Calculated properties

AlGa2BiN4 [Aem2, No. 39] by DFT (PBEsol) (remark: doubtful: it relaxed to a cell whose proportions differ from the given one's by over 8%) → harmonic mean of the directional hole effective masses 1.366 m_0, energy relative to the I-4 ordering 1.407 meV atom⁻¹
chalcopyrite silver gallium sulfide, +1.2% biaxial strain parallel to (100) by DFT (PBEsol) → harmonic mean of the directional hole effective masses 0.353 m_0, median energy of optical excitations 5.113 eV, ΔE vs. the undeformed cell 1.133 meV atom⁻¹, ⟨σ∥⟩ (tension positive) 0.776 GPa
YBaLiICl5 [P1, No. 1] by r2SCAN meta-GGA (remark: doubtful) → harmonic mean of the directional hole effective masses 4.149 m_0
NaHSe [P21/m], +0.75% shear strain between [001] and [010] by GLLB-SC → harmonic mean of the directional hole effective masses 0.857 m_0
Ba2MgSe2F2 [P-4m2] by GLLB-SC (remark: doubtful) → harmonic mean of the directional hole effective masses 1.299 m_0
CrCsTe2 [R3m, No. 160], +0.5% biaxial strain parallel to (0001) by DFT (PBEsol) → harmonic mean of the directional hole effective masses 1.978 m_0, maximum site-projected spin moment 3.087 μ_B, MAE per atom (> 0 for easy axis) 0.053 meV atom⁻¹, MAE density (easy axis if positive) 0.270 MJ/m³, atomic orbital magnetic moment (most magnetic element) 0.035 μ_B, ΔE vs. the undeformed cell 0.309 meV atom⁻¹
AlGaP2 [P3m1, No. 156], +1% biaxial strain parallel to (0001) by DFT-LDA → harmonic mean of the directional hole effective masses 0.346 m_0, ΔE vs. the undeformed cell 2.408 meV atom⁻¹, ⟨σ∥⟩ (tension positive) 1.964 GPa
CdHgBeS3 [Imm2, No. 44] by MGGAC → harmonic mean of the directional hole effective masses 0.457 m_0
CsCl-type cesium bromide [Pm-3m, No. 221], -2.4% (110) biaxial strain, out-of-plane dimension fixed by HSE06 hybrid DFT (remark: doubtful) → harmonic mean of the directional hole effective masses 1.196 m_0
COTe [R3m, No. 160], under 1 GPa pressure by rVV10 → harmonic mean of the directional hole effective masses 1.223 m_0
disilicon dinitride oxide [Cmc21, No. 36], +2.4% shear, axes [100] and [010] by DFT (PBEsol) → harmonic mean of the directional hole effective masses 2.337 m_0, ΔE vs. the undeformed cell 1.571 meV atom⁻¹, shearing stress (τ) 1.744 GPa
SnGeSTe [Pm, No. 6], under uniaxial strain of +3% in the [010] direction by r²SCAN+rVV10 → harmonic mean of the directional hole effective masses 0.229 m_0, ΔE vs. the undeformed cell 3.748 meV atom⁻¹, uniaxial stress (+ tensile, − compressive) 1.515 GPa
SnGeSi4N8 [Pm, No. 6], under uniaxial strain of +0.5% in the [100] direction by mBJ (remark: doubtful) → harmonic mean of the directional hole effective masses 1.737 m_0
Zn3Mg4O7 [R3m, No. 160] by DFT (PBEsol) → harmonic mean of the directional hole effective masses 1.198 m_0, configurational energy relative to the ordered R-3m structure containing 14% unlike pairs -1.405 meV atom⁻¹
delafossite copper gallium oxide, under uniaxial strain of +1.5% in the [11-20] direction by HSE06 hybrid DFT (remark: doubtful: two programs disagree under PBEsol) → harmonic mean of the directional hole effective masses 2.051 m_0
Na2CaBe2F8 [R-3m] by HSE06 hybrid DFT (remark: doubtful) → harmonic mean of the directional hole effective masses 3.909 m_0
Zr4Pt4SnGeSi2 [Pm], +2.4% uniaxial strain along [001], other dimensions held by DFT (PBEsol) → harmonic mean of the directional hole effective masses 0.443 m_0, ΔE vs. the undeformed cell 8.552 meV atom⁻¹, uniaxial stress (+ tensile, − compressive) 5.735 GPa
monoclinic lanthanum niobate by r2SCAN meta-GGA (remark: doubtful: the cell's symmetry or starting geometry may have kept it from a lower structure) → harmonic mean of the directional hole effective masses 2.259 m_0
scheelite-type yttrium orthovanadate, under uniaxial strain of -1.5% in the [001] direction by r2SCAN meta-GGA (remark: doubtful) → harmonic mean of the directional hole effective masses 2.216 m_0
CaZn2O3 [I-4m2] by WC (remark: doubtful) → harmonic mean of the directional hole effective masses 1.949 m_0
C18H12Br4 [P-1, No. 2], +2.4% biaxial strain parallel to (001) by r²SCAN+D3(BJ) (remark: doubtful) → harmonic mean of the directional hole effective masses 0.638 m_0
tetragonal scheelite bismuth vanadate, -0.8% biaxial strain parallel to (001) by r²SCAN+SOC → harmonic mean of the directional hole effective masses 1.195 m_0, ΔE vs. the undeformed cell 1.162 meV atom⁻¹, ⟨σ∥⟩ (tension positive) -1.847 GPa
SnHf4S6Se4 [P3m1, No. 156], under 0.5 GPa pressure by rev-vdW-DF2 → harmonic mean of the directional hole effective masses 0.318 m_0
C11H12FAtN4O3 [P1, No. 1] by r²SCAN+D3(BJ) (remark: doubtful: the cell isn't fully relaxed) → harmonic mean of the directional hole effective masses 2.421 m_0
C2H4N2NiO4 [P21/c, No. 14] by N12 (remark: not the ground state) → harmonic mean of the directional hole effective masses 5.851 m_0, maximum site-projected spin moment 1.513 μ_B
C6H5BrN2 [P-1], at 4 GPa by GLLB-SC (remark: doubtful) → harmonic mean of the directional hole effective masses 6.012 m_0
WMo3S8 [Imm2, No. 44] by rVV10 → harmonic mean of the directional hole effective masses 0.749 m_0
ScYSe2O6F2 [Pm, No. 6], +0.8% biaxial strain parallel to (010) by DFT (PBEsol) → harmonic mean of the directional hole effective masses 1.852 m_0, ΔE vs. the undeformed cell 0.859 meV atom⁻¹, ⟨σ∥⟩ (tension positive) 1.258 GPa
Pb4MgSSe4 [I4/m, No. 87], +1% biaxial strain parallel to (001) by HSE06 hybrid DFT → harmonic mean of the directional hole effective masses 0.219 m_0, ΔE vs. the undeformed cell 2.084 meV atom⁻¹, ⟨σ∥⟩ (tension positive) 1.221 GPa
chalcopyrite CdSiAs2 [I-42d], -2% uniaxial strain along [001] by r2SCAN meta-GGA → harmonic mean of the directional hole effective masses 0.160 m_0, ΔE vs. the undeformed cell 1.522 meV atom⁻¹, uniaxial stress (+ tensile, − compressive) -0.940 GPa
C30H18 [P21/c] by r²SCAN+D3(BJ) (remark: doubtful) → harmonic mean of the directional hole effective masses 1.368 m_0
C10H6Tl2F4N4 [C2/m, No. 12], under 1 GPa pressure by rVV10 (remark: doubtful) → harmonic mean of the directional hole effective masses 2.323 m_0